Calculated properties

Ca₂HfOS₃ [#71] was studied in AM05, where its min. optical phonon freq. at Γ (imag. as negative) equals -145.7 cm^-1.
Within PBE0-1/3, Ge₅S₄Se [#12] (remark: doubtful: the k-mesh, or the interpolation on it, may be too coarse) is found to have a computed direct gap Eg,dir of 0.809 eV.
NaFeO₃ [#167] was studied in DFT-PBEsol (remark: not the ground state), where its magnetization M equals 0.00 μ_B/atom.
Within vdW-DF-C09, RbHgScF₆ [#149] (+2.4% [112̄0] uniaxial strain) is found to have a computed direct gap Eg,dir of 3.643 eV.
LaRu [#221] was studied in PET-OMAD-S (machine-learned potential), where its speed of sound (longitudinal, polycrystalline) equals 3.361 km/s, its polycrystalline transverse sound velocity equals 0.730 km/s and its θD^el equals 89.82 K.
Within SOGGA, Sc₄RuCo [#97] is found to have an E_form of -0.30 eV/atom.
Within DFT-PBEsol, germanium ditelluride [#60] (applied [100]–[001] shear of +4.5%) is found to have a computed band-gap energy of 0.00 eV. Experiment gives GeTe2 (cubic) an optical gap of 0.7 eV (film, annealed at 200 °C, crystallised, some Te-Te bonds, Tauc plot).
MgSc₂Ir [#225] was studied in optB88-vdW, where its volume equals 18.5 Å^3/atom.
Within DFT (LDA), MoTeS₄ [#10] is found to have an electronic density of states near the Fermi level (within about 0.2 eV) of 0.742 states/eV per atom, a spin polarisation in the vicinity of the Fermi level of -6.57 % and a maximum spin magnetic moment on a single atom of 0.291 μB.
LuHfGe4 [Pm] was studied in DFT-PBEsol (remark: doubtful: it relaxed to a cell whose proportions differ from the given one's by over 8%), where its θD^el equals 339.8 K.
MoCo₃Si₄ [#146] was studied in DFT-PBEsol, where its incompressibility equals 212 GPa.
Ir4BiSb3P4 [P1] was studied in DFT-HSE06, where its computed band-gap energy equals 1.12 eV.
Within PET-OMat-S (machine-learned potential), TaTi₂Mo₉ [#71] is found to have an E_form of -0.13 eV/atom.
Pb3SO4I2 [Amm2] was studied in DFT-r2SCAN, where its E_form equals -0.98 eV/atom.
SbS₂ [#5] was studied in rVV10, where its mean bond length between the Sb site and its 3 nearest neighbours equals 2.698 angstrom.
Te [Pm-3m] was studied in rSCAN (remark: doubtful: it includes the strain energy of another functional's geometry), where its total-energy difference E − E_P3121 equals 83.37 meV atom⁻¹.
YbPdCu4 [F-43m] was studied in r2SCAN+SOC (remark: doubtful), where its electronic density of states near the Fermi level (within about 0.2 eV) equals 1.876 states/eV per atom.
Within PET-MAD-S 1.6 (machine-learned potential), W8Hg [I4/mmm] (remark: without LO-TO splitting) is found to have a highest phonon wavenumber at q = 0 (without LO–TO splitting) of 216 cm^-1.
Within PBEsol+SOC, TaIrCoNi [#119] (at the lattice parameters of TaIrPtNi) is found to have an electronic density of states near the Fermi level (within about 0.2 eV) of 1.210 states/eV per atom, a maximum spin magnetic moment on a single atom of 0.810 μB and a maximum magnitude of the site-projected orbital moment of 0.073 μB.
Within r2SCANh, HgWO4 [C2/c] is found to have a computed band-gap energy of 3.51 eV.
Within SCAN, MnBi₂O₆ [#162] (remark: not the ground state) is found to have a computed band-gap energy of 0.00 eV.
Within DD-RSH-CAM, LaAsO4 [I41/a] is found to have a computed band-gap energy of 8.13 eV.
Within DFT-HSE06, SrCaPt₃Zn [#160] (at 5 GPa) is found to have a min. optical phonon freq. at Γ (imag. as negative) of 83.94 cm^-1.
AlBP₂ [#160] (applied [11̄00]–[0001] shear of +2.4%) was studied in CHGNet 0.3.0 (machine-learned potential), where its ΔE vs. the undeformed cell equals 0.725 meV atom⁻¹ and its σ_shear equals 0.586 GPa.